{"formula": "CH3CH2I* dissociating to CH2CH2I* + H* on Ru(0001) at 3.1 Me-amd/nm²", "case": "1.59 nm² cell, Me-amd: N,N'-dimethylacetamidinate", "xc": "optB88-vdW//rev-vdW-DF2", "remark": "the same calculation in rev-vdW-DF2 missed its lab check on clean surfaces' barriers; only an estimate, as no saddle converged; a reactant or product has no intact minimum; the clean surface's cell may differ in width; the clean surface's value is doubtful; further bonds break past the saddle", "energy of the transition state less that on the clean surface, both relative to the gas [eV]": 1.54}
{"formula": "reaction Mo(CH2CHCH2)Cp(CO)2* → Mo(CH2CCH2)Cp(CO)2* + H* on Mo(321) precovered with 10.8 H per nm²", "case": "surface cell area 1.67 nm²", "xc": "RPBE//rev-vdW-DF2", "remark": "the barrier may be too low, as DFT didn't follow the whole path; the clean surface was searched harder than the layer; the top lies below the separated reactants or products", "energy of the transition state less that on the clean surface, both relative to the gas [eV]": 2.71}
{"formula": "reaction Rh(cod)(Cp)* + O* → Rh(cyclo[CH2CH2CHCHCH2CHCHCH])(Cp)* + OH* on Rh(211) precovered with 7.9 O per nm²", "case": "1.78 nm² cell, cod: 1,5-cyclooctadiene", "xc": "r²SCAN+rVV10//rev-vdW-DF2", "remark": "the same calculation in rev-vdW-DF2 missed its lab check on clean surfaces' barriers; the barrier may be too high, as the path starts above the reactants' lowest state; the layer rearranges into a higher form than its reference, and a lower one may exist; the slab's lower magnetic state isn't used; the clean surface's cell may differ in width; it binds differently on the clean surface", "energy of the transition state less that on the clean surface, both relative to the gas [eV]": 3.22}